Computed values

Within PBEsol, radium strontium oxide (Ra₄SrO₅) (I4/m, tetragonal) is found to have a computed minimum direct band gap of 1.851 eV.

Within HSE06, aluminum tin oxide (AlSnO₃) (P3̄1m, trigonal) is found to have a computed minimum direct band gap of 3.482 eV.

Within DD-PBE0+SOC, VCsOBr₃Cl (P1, triclinic) (constrained to the RbVOBr₃Cl lattice) is found to have a computed minimum direct band gap of 2.642 eV.

barium strontium niobium oxide (Ba₃SrNb₂O₉) (P3̄m1, trigonal) was studied in r²SCAN, where its computed minimum direct band gap equals 3.511 eV.

ordered AlSb₀.₂₅P₀.₇₅ (Amm2, orthorhombic) was studied in HSE06, where its computed minimum direct band gap equals 1.142 eV.

Within LDA, rhombohedral C3S (R3m, rhombohedral) (-3.6% equibiaxial strain in (101̄0), other strain components zero) is found to have a computed minimum direct band gap of 3.378 eV.

AlB₂N₃ (Cmc2₁, orthorhombic) was studied in AM05, where its computed minimum direct band gap equals 4.502 eV.

Within r2SCAN+D3(BJ), GaSF (R3m) (at 2 GPa) is found to have a computed minimum direct band gap of 4.017 eV.